{"formula": "RhAsS", "sg": "#198", "xc": "r²SCAN", "density [g/cm³]": 7.12, "energy above competing phases [meV/atom]": 7, "cohesive energy [eV/atom]": 4.49, "experimental value": "RhAsS (pyrite-type derivative): density 7.22 g/cm³ (298 K, X-ray density)"}
{"formula": "Cl2·H2O", "sg": "P21", "xc": "r2SCAN+D4", "density [g/cm³]": 1.72, "energy above competing phases [meV/atom]": 30}
{"formula": "RaCdSbP", "sg": "P4/nmm", "xc": "PBE", "density [g/cm³]": 6.71, "cohesive energy [eV/atom]": 2.62, "states at Fermi level [per eV per atom]": 0.12}
{"formula": "ThMgTeO6", "sg": "#149", "xc": "r²SCAN", "density [g/cm³]": 6.79, "energy above competing phases [meV/atom]": -11, "cohesive energy [eV/atom]": 5.59}